DFT results

Task: estimate the r2SCAN result for a (100)-oriented surface of t-sodium thiophosphate.
Answer: surface energy 0.32 J/m2

Task: estimate the r2SCAN+rVV10 result for a (100)-oriented surface of ordered In$_{1.5}$Al$_{0.5}$Cl$_{3}$ (space group Cmc2$_{1}$).
Answer: surface energy 0.15 J/m2

Q: What does r2SCAN give for a (011)-oriented surface of CsCuHfSe$_{3}$ (space group Cmcm)?
A: The surface energy is 0.37 J/m2.

Q: What does r2SCAN+rVV10 give for a (101)-oriented surface of Zn$_{3}$Se$_{2}$S (space group Cc)?
A: The surface energy is 0.60 J/m2.